r2SCAN+U gives CrVMo2O6 [R3, rhombohedral] a mean Bader effective charge QB of Cr of 1.85 e, a mean Bader effective charge QB of V of 1.92 e, a mean Bader effective charge QB of Mo of 1.98 e and a mean Bader effective charge QB of O of -1.29 e.
r2SCAN meta-GGA predicts that Y3Ni2Sn4 [C2/m, monoclinic] has a mean Bader effective charge QB of Y of 1.67 e, a mean Bader effective charge QB of Ni of -0.81 e and a mean Bader effective charge QB of Sn of -0.85 e.
r2SCAN+rVV10 gives Ba2Ac2Te5 [Cmce, orthorhombic] a mean Bader effective charge QB of Ba of 1.41 e, a mean Bader effective charge QB of Ac of 1.88 e and a mean Bader effective charge QB of Te of -1.32 e.
r2SCAN+rVV10 gives CaBiAuSe3 [P21/m, monoclinic] a mean Bader effective charge QB of Ca of 1.50 e, a mean Bader effective charge QB of Bi of 1.12 e, a mean Bader effective charge QB of Au of -0.08 e and a mean Bader effective charge QB of Se of -0.85 e.